Simulation summary

Calculations on the reaction Ru(chd)(CO)3* → Ru(CO)3* + chd* on Ru(10-15) precovered with 5.9 CO per nm² (1.69 nm² cell, chd: 1,3-cyclohexadiene) with rev-vdW-DF2 (remark: this method missed its lab check on clean surfaces' barriers; the barrier may be far too high, as the path may not begin at the reactant's lowest pose; the clean surface was searched harder than the layer; it binds differently on the clean surface; DFT didn't follow the whole path; the clean surface's value is doubtful) yield a change in apparent activation energy relative to the clean surface, both measured from the gas phase of 0.65 eV.